Computed values

compound  symmetry  method  ħω_ph at 50% of cumulative ρ(77 K) [meV]
SrPtGe  P213  PBEsol with spin–orbit coupling  8.6